First-principles data

At the DFT-r2SCAN level, CuGaHg2S3Te (space group Cm) shows a maximum zone-centre vibrational frequency of the computational cell of 318.6 cm⁻¹ and an enthalpy of mixing ΔH_mix from the I-42m end members CuHg2GaTe4 and CuHg2GaS4 of 24.56 meV/atom.
At the DFT-HSE06 level, K4Li4SSeTe2 (space group I4mm) shows a maximum zone-centre vibrational frequency of the computational cell of 386.5 cm⁻¹ and an enthalpy of mixing ΔH_mix from the P4mm end members K2Li2SeTe and K2Li2STe of -0.247 meV/atom.
At the DFT-PBEsol level, fcc elemental tin shows a maximum zone-centre vibrational frequency of the computational cell of 93.23 cm⁻¹.
According to MACE-MPA-0 (machine-learned potential), GeNi4Y (space group Cmmm) has a maximum zone-centre vibrational frequency of the computational cell of 294.8 cm⁻¹.